DFT results

## F-43m ZnSe(110) on P4/nmm SnO(001)
r²SCAN+rVV10 with HSE06 band edges results
valence band lineup (film measured from the substrate): -0.979 eV
conduction band lineup (film measured from the substrate): 1.12 eV

## trigonal SrZn2As2(0001) covered by trigonal MgI2(0001)
r²SCAN+rVV10 with HSE06 band edges results
valence band lineup (film measured from the substrate): -2.96 eV
conduction band lineup (film measured from the substrate): 0.0866 eV

## rhombohedral MgAl2Se4(0001) covered by spinel Ag2MoO4(111)
r²SCAN+rVV10 with HSE06 band edges results
valence band lineup (film measured from the substrate): 0.172 eV
conduction band lineup (film measured from the substrate): 1.71 eV

## defect chalcopyrite ZnIn2Se4(100) covered by cubic CaS(100)
r²SCAN+rVV10 with HSE06 band edges results
valence band lineup (film measured from the substrate): 1.01 eV
conduction band lineup (film measured from the substrate): 2.59 eV

## cubic AlP(110) covered by monoclinic La2Si2O7(011)
r²SCAN+rVV10 with HSE06 band edges results
valence band lineup (film measured from the substrate): -2.19 eV
conduction band lineup (film measured from the substrate): 2.49 eV

## rhombohedral perovskite CsGeI3(11-20) covered by cubic NaCl(100)
r²SCAN+rVV10 with HSE06 band edges results
valence band lineup (film measured from the substrate): -2.33 eV
conduction band lineup (film measured from the substrate): 3.29 eV

## hexagonal CdSe(10-10) covered by hexagonal AlN(10-10)
r²SCAN+rVV10 with HSE06 band edges results
valence band lineup (film measured from the substrate): -1.32 eV
conduction band lineup (film measured from the substrate): 2.87 eV

## orthorhombic perovskite BaTiO3(010) covered by cubic La2O3(110)
r²SCAN+rVV10 with HSE06 band edges results
valence band lineup (film measured from the substrate): 0.304 eV
conduction band lineup (film measured from the substrate): 1.70 eV

## orthorhombic GeAsSe(001) covered by rhombohedral KLaO2(10-14)
r²SCAN+rVV10 with HSE06 band edges results
valence band lineup (film measured from the substrate): 0.905 eV
conduction band lineup (film measured from the substrate): 3.76 eV

## Fm-3m SrF2(110) on R3m BaTiO3(11-20)
r²SCAN+rVV10 with HSE06 band edges results
valence band lineup (film measured from the substrate): -3.01 eV
conduction band lineup (film measured from the substrate): 2.39 eV

## tetragonal MnO2(100) covered by t-ZrO2(100)
r²SCAN+rVV10 with HSE06 band edges results
valence band lineup (film measured from the substrate): 0.256 eV
conduction band lineup (film measured from the substrate): 4.17 eV

## orthorhombic Rb2ZnCl4(001) covered by B1 NaI(100)
r²SCAN+rVV10 with HSE06 band edges results
valence band lineup (film measured from the substrate): 1.65 eV
conduction band lineup (film measured from the substrate): 0.157 eV

## P-31m BaSb2O6(10-12) on I41/a AgTcO4(001)
r²SCAN+rVV10 with HSE06 band edges results
valence band lineup (film measured from the substrate): -0.611 eV
conduction band lineup (film measured from the substrate): 1.74 eV

## SiC(100) (F-43m) covered by cubic ScPtSb(110), fit 2
r²SCAN+rVV10 with HSE06 band edges results
valence band lineup (film measured from the substrate): 1.51 eV
conduction band lineup (film measured from the substrate): 0.0628 eV

## Fm-3m LiCl(100) on P-4m2 AlInP2(001) [zincblende (100)]
r²SCAN+rVV10 with HSE06 band edges results
valence band lineup (film measured from the substrate): -2.85 eV
conduction band lineup (film measured from the substrate): 2.86 eV

## orthorhombic AlGaN2(100) [wurtzite (11-20)] covered by trigonal GeO2(10-10)
r²SCAN+rVV10 with HSE06 band edges results
valence band lineup (film measured from the substrate): -1.20 eV
conduction band lineup (film measured from the substrate): -0.158 eV

## P63mc CdSe(10-10) on P42/n Ag4SiO4(101)
r²SCAN+rVV10 with HSE06 band edges results
valence band lineup (film measured from the substrate): -0.0369 eV
conduction band lineup (film measured from the substrate): -0.377 eV

## tetragonal CuGaS2(110) covered by cubic LiI(110)
r²SCAN+rVV10 with HSE06 band edges results
valence band lineup (film measured from the substrate): -1.29 eV
conduction band lineup (film measured from the substrate): 1.49 eV

## hexagonal BN(0001) covered by trigonal MgBr2(0001)
r²SCAN+rVV10 with HSE06 band edges results
valence band lineup (film measured from the substrate): -1.14 eV
conduction band lineup (film measured from the substrate): -1.20 eV

## orthorhombic BaZnOS(011) covered by cubic LiCl(100)
r²SCAN+rVV10 with HSE06 band edges results
valence band lineup (film measured from the substrate): -2.52 eV
conduction band lineup (film measured from the substrate): 1.99 eV

## rhombohedral RbYS2(10-14) covered by hexagonal BeO(10-10)
r²SCAN+rVV10 with HSE06 band edges results
valence band lineup (film measured from the substrate): -2.62 eV
conduction band lineup (film measured from the substrate): 3.75 eV

## trigonal Te(10-10) covered by hexagonal MoTe2(0001)
r²SCAN+rVV10 with HSE06 band edges results
valence band lineup (film measured from the substrate): -0.456 eV
conduction band lineup (film measured from the substrate): 0.340 eV

## P4/nmm BiOCl(001) on R-3m CdCN2(11-20), fit 3
r²SCAN+rVV10 with HSE06 band edges results
valence band lineup (film measured from the substrate): -2.97 eV
conduction band lineup (film measured from the substrate): -3.21 eV

## tetragonal SrO2(001) covered by cubic SrO(100), fit 2
r²SCAN+rVV10 with HSE06 band edges results
valence band lineup (film measured from the substrate): 1.07 eV
conduction band lineup (film measured from the substrate): 1.14 eV

## HfO2(010) (Pbca) covered by cubic CuCl(110)
r²SCAN+rVV10 with HSE06 band edges results
valence band lineup (film measured from the substrate): 3.28 eV
conduction band lineup (film measured from the substrate): -0.364 eV

## rhombohedral SbI3(0001) covered by monoclinic V2O5(001)
r²SCAN+rVV10 with HSE06 band edges results
valence band lineup (film measured from the substrate): -2.32 eV
conduction band lineup (film measured from the substrate): -1.68 eV

## orthorhombic RuSb2(110) covered by cubic BaF2(110)
r²SCAN+rVV10 with HSE06 band edges results
valence band lineup (film measured from the substrate): -4.58 eV
conduction band lineup (film measured from the substrate): 3.73 eV

## rhombohedral LaAlO3(11-20) covered by monoclinic Zn2V2O7(021)
r²SCAN+rVV10 with HSE06 band edges results
valence band lineup (film measured from the substrate): 0.198 eV
conduction band lineup (film measured from the substrate): -1.59 eV

## anti-K2NiF4-type Ca4P2O(001) covered by zircon-type HfSiO4(110)
r²SCAN+rVV10 with HSE06 band edges results
valence band lineup (film measured from the substrate): -4.59 eV
conduction band lineup (film measured from the substrate): 0.661 eV

## tetragonal LaCuOSe(102) covered by rhombohedral Ba3Nb2O8(01-12)
r²SCAN+rVV10 with HSE06 band edges results
valence band lineup (film measured from the substrate): -3.42 eV
conduction band lineup (film measured from the substrate): 0.151 eV

## cubic InP(111)B covered by cubic SrCl2(111)
r²SCAN+rVV10 with HSE06 band edges results
valence band lineup (film measured from the substrate): -4.20 eV
conduction band lineup (film measured from the substrate): 1.07 eV

## C2/c BiVO4(010) on I-42d CuBS2(101)
r²SCAN+rVV10 with HSE06 band edges results
valence band lineup (film measured from the substrate): -2.18 eV
conduction band lineup (film measured from the substrate): -1.78 eV